Computed values

[DD-PBE0 on HSE06 geometries] zinc blende gallium arsenide, tin-on-arsenic substitution (SnAs), charge 0, spin 1/2, about C1 symmetry (remark: probably depends on the cell's size; sensitive to the k-mesh): net spin on all the As atoms = 0.57 electrons, net spin on all the Ga atoms = 0.27 electrons, net spin on all the Sn atoms = 0.17 electrons